DFT results

Compound  Symmetry  Case  Method  Result  experiment
HfRuPtSi₂  I4̄m2  -  DFT (PBEsol)  lowest zone-center optical phonon frequency (negative if imaginary) 83.76 cm⁻¹; phonon-induced electrical resistivity parallel to the basal plane at 300 K 29.38 μΩ·cm; phonon resistivity ρph parallel to c at T = 300 K 14.34 μΩ·cm; electron-phonon coupling parameter 0.458; electron mean free path at 300 K 6.463 nm  -
sellaite (magnesium fluoride)  -  -2% uniaxial strain parallel to [001]  DFT (PBEsol)  unit-cell parameter a 4.667 Å; c-axis lattice parameter 3.003 Å; D_calc 3.164 g cm⁻³; average nearest-neighbor distance 1.988 Å; d_min(F–first shell) 1.988 Å; first-shell F bond distance (max.) 1.996 Å  unstrained MgF2 (sellaite, P42/mnm): density 3.148 g/cm³ (artificial material); unstrained MgF2 (tP6, P42/mnm): a = 4.62 Å